Simulation summary

## BaW2O4 in I41/amd
SCAN+rVV10 results
remark: doubtful: it includes the strain energy of another functional's geometry
ΔH$_{f}$: -1.63 eV per atom

## CsTaI6 in C2/m
mBEEF results
ΔH$_{f}$: -0.91 eV per atom

## Fe2CoPd3 in P2/m
PET-OMat-S (machine-learned potential) results
ΔH$_{f}$: -0.03 eV per atom

## rhombohedral Mo$_{3}$MnSe$_{8}$ in R$\bar{3}$m
rev-vdW-DF2 results
ΔH$_{f}$: -0.41 eV per atom

## tetragonal BaIn$_{6}$Si$_{2}$ in P4/mmm
DFT-HSE06 results
ΔH$_{f}$: -0.07 eV per atom

## Cd3Zn8 in C2/m
DFT-HSE06 results
ΔH$_{f}$: 0.07 eV per atom

## La4Ti3O12 in R-3
TM results
ΔH$_{f}$: -3.50 eV per atom

## tetragonal CuPO$_{3}$ in P4$_{2}$/mnm
MACE-MPA-0 (machine-learned potential) results
ΔH$_{f}$: -1.60 eV per atom

## HgZnSn2Sb4 in Aem2
DFT-r2SCAN results
ΔH$_{f}$: -0.03 eV per atom

## C7H8N4Te in P21
r2SCAN+rVV10 results
remark: doubtful: it includes the strain energy of another functional's geometry
ΔH$_{f}$: 0.00 eV per atom

## GeTi2C2Sn in I-4m2
DFT-PBEsol results
ΔH$_{f}$: 0.41 eV per atom

## orthorhombic RuCuAl in Imma
DFT (LDA) results
remark: doubtful: it includes the strain energy of another functional's geometry
ΔH$_{f}$: -0.10 eV per atom

## TaNb2WS8 in P-6m2
r2SCAN-L results
remark: doubtful: it includes the strain energy of another functional's geometry
ΔH$_{f}$: -1.11 eV per atom

## trigonal Ti$_{3}$VC$_{2}$P$_{2}$ in P$\bar{3}$m1
DFT-PBEsol results
ΔH$_{f}$: -1.04 eV per atom

## trigonal RuTi$_{3}$Ni$_{4}$Ge$_{4}$ in P3m1
DFT-PBEsol results
ΔH$_{f}$: -0.36 eV per atom

## LiNi2As2 in I4/mmm
PET-OMat-S (machine-learned potential) results
ΔH$_{f}$: -0.37 eV per atom